amorphous In55Ga17Zn17Si11 oxide by r2SCAN+rVV10 (remark: a learned potential made the glass; this method failed its lab check; its conductivities tend to be low) -> thermal conductivity (Allen-Feldman, 100 K) 0.429 W m-1 K-1, thermal conductivity (Allen-Feldman, 150 K) 0.553 W m-1 K-1, thermal conductivity (Allen-Feldman, 200 K) 0.635 W m-1 K-1, thermal conductivity (Allen-Feldman, 250 K) 0.691 W m-1 K-1, thermal conductivity (Allen-Feldman, 400 K) 0.775 W m-1 K-1, thermal conductivity (Allen-Feldman, 500 K) 0.801 W m-1 K-1
Te-Sb glass (34 at.% Sb, balance Te) by r2SCAN+rVV10 (remark: a learned potential made the glass; this method failed its lab check; its conductivities tend to be low) -> thermal conductivity (Allen-Feldman, 100 K) 0.159 W m-1 K-1, thermal conductivity (Allen-Feldman, 150 K) 0.166 W m-1 K-1, thermal conductivity (Allen-Feldman, 200 K) 0.169 W m-1 K-1, thermal conductivity (Allen-Feldman, 250 K) 0.170 W m-1 K-1, thermal conductivity (Allen-Feldman, 400 K) 0.172 W m-1 K-1, thermal conductivity (Allen-Feldman, 500 K) 0.172 W m-1 K-1
amorphous Al56Si44 oxynitride with 29% N by r2SCAN+rVV10 (remark: a learned potential made the glass; this method failed its lab check; its conductivities tend to be low) -> thermal conductivity (Allen-Feldman, 100 K) 0.503 W m-1 K-1, thermal conductivity (Allen-Feldman, 150 K) 0.783 W m-1 K-1, thermal conductivity (Allen-Feldman, 200 K) 0.995 W m-1 K-1, thermal conductivity (Allen-Feldman, 250 K) 1.15 W m-1 K-1, thermal conductivity (Allen-Feldman, 400 K) 1.42 W m-1 K-1, thermal conductivity (Allen-Feldman, 500 K) 1.51 W m-1 K-1
amorphous Si60N40 at 2.742 g/cm³ by r2SCAN+rVV10 (remark: a learned potential made the glass; this method failed its lab check; its conductivities tend to be low) -> thermal conductivity (Allen-Feldman, 600 K) 1.24 W m-1 K-1